First-principles data

- gas-phase dissociative ionization e⁻ + CrO2(NMe2)2 → CrO2(NMe2) + NMe2⁺ (rearranged) + 2 e⁻: ωB97M-V//ωB97X-D3(BJ) (remark: not checked against measurements; the double hybrid and the other functionals disagree) thermochemical threshold energy at 0 K 7.87 eV